| Compound | Space group | System | experiment | Theory | Remark | Result |
|---|---|---|---|---|---|---|
| W₂SSe₂Te | P3m1 | 13% unlike-species pairs, P3m1 ordering | - | DFT (LDA) | doubtful: it includes the strain energy of another functional's geometry | energy relative to the P3m1 ordering with 22% unlike pairs -5.991 meV/atom |
| VWO₄ | I-4m2 | relaxed from F₂₂₂ | - | DFT-PBE | - | net magnetic moment μ 0.43 Bohr magnetons per atom |
| Ca₂BrI₃ | P3m1 | - | - | HSE06@PBE | - | calculated bandgap energy 4.85 eV |
| Ca₃AsBr₃ | Pm-3m | - | - | DFT (r2SCAN) | - | bulk elastic modulus 38 GPa |
| Ti₄MnMgO₈ | F-43m | - | - | DFT-PBE | - | net magnetic moment μ 0.18 Bohr magnetons per atom |
| Na2ZnCrF7 | Imma | - | - | PBE+U | - | formation energy from the elements -2.95 eV atom⁻¹ |
| CaZrMn2Co2 | Imm2 | +2% biaxial strain in the (001) plane | - | DFT (r2SCAN) | doubtful: it relaxed to a cell whose proportions differ from the given one's by over 8% | net magnetic moment μ 1.33 Bohr magnetons per atom |
| Nb₂TaPO₁₀ | P4mm | - | - | SevenNet-l3i5 (machine-learned potential) | without LO-TO splitting | highest optical phonon frequency at Γ 1035 1/cm |
| Bi₂Pt₂YK | Pmm2 | - | - | PET-MAD-S 1.6 (machine-learned potential) | without LO-TO splitting | highest optical phonon frequency at Γ 207 1/cm |
| Ta₂O₅ | I4/mmm | under 2.5 GPa pressure | Ta2O5 (phase not stated) at ambient pressure: band gap = 4.0 eV | HSE06@PBE | - | calculated bandgap energy 3.51 eV |
| Co₃MnLi₄O₈ | R-3m | (0001) biaxial strain, ε = -1% | - | DFT-PBEsol | - | net magnetic moment μ 0.13 Bohr magnetons per atom |
| cubic BaTiO3 | Pm-3m | - | - | rigid-ion Morse (force field) | - | energy difference ΔE with respect to the Pm phase 0.00 meV/atom |
| LaCsO₂ | P4mm | - | - | DFT (LDA) | - | average volume per atom 20.6 Å³/atom |
| InS | - | sheet, uniaxial strain of +0.8% in the sheet plane, transverse to the shortest primitive vector | - | HSE06+D3(BJ)-ATM | - | IP 6.97 eV |
| Nb₂AlLiO₆ | Pmm2 | under 8 GPa pressure | - | hybrid DFT (HSE06) | - | calculated bandgap energy 0.00 eV |
| CaZn2P2 | P-3m1 | -3% uniaxial strain along [0001] | - | HSE06@PBE | - | calculated bandgap energy 1.33 eV |